Calculated properties

TPSS run on Pt2Ge (P63/mmc) finished: DOS within ~0.2 eV of EF = 0.512 states/eV per atom
AM05 run on molybdenum diselenide (MoSe2), two-dimensional crystal finished: calculated Eg (direct) = 1.558 eV
PBE run on CuOsZr2 (P4/mmm, tetragonal), uniaxial ε_[110] = +1.6%, ε⊥ = 0 finished: strain energy per atom = 3.195 meV per atom, σ (uniaxial, tension positive) = 3.777 GPa
PBE run on Si7C6Ge (Imm2, orthorhombic), uniaxial [001] strain of +1.6% finished: longest C bond length in the first coordination shell = 1.984 angstrom, mean transverse strain ε_trans = -0.436 %
SevenNet-l3i5 (machine-learned potential) run on RbCsFCl (P4mm, tetragonal) finished: cell volume per atom = 35.6 Å3/atom
PBEsol run on Hf2BiKO6 (Amm2, orthorhombic), at a pressure of 5 GPa finished: average electron effective mass = 1.03 m₀
GW (G₀W₀@PBE) run on InSc3N4 (Cmmm, orthorhombic), uniaxial ε_[001] = +2%, ε⊥ = 0 finished: calculated band-gap energy = 1.66 eV
PBEsol run on Cu7LiO4 (C2/m, monoclinic) finished: heat of formation = -0.59 eV/atom
GFN1-xTB (tight binding) run on PbSi5C6 (Cm, monoclinic) finished: cell volume per atom = 12.1 Å3/atom
LAK run on TiZrGe2 (P2/m, monoclinic) finished: DOS within ~0.2 eV of EF = 0.401 states/eV per atom, average Fermi velocity = 4.155 10⁵ m/s
PBE run on IrPtGeSi (Pmn2_1, orthorhombic) finished: DOS within ~0.2 eV of EF = 0.151 states/eV per atom
PBE+U run on zinc gallium selenide (ZnGa2Se4) (I-4, tetragonal), cell parameters taken from CdGa2Se4 finished: hole effective mass (harmonic mean over directions) = 0.356 m₀